First-principles data

At the rMS-RPBEl level, Sn incorporated on the Ti sublattice in titanium disilicide (P3212) (substitution level 1/9) (remark: doubtful: it includes the strain energy of another functional's geometry) shows a substitutional energy of 4.0 eV.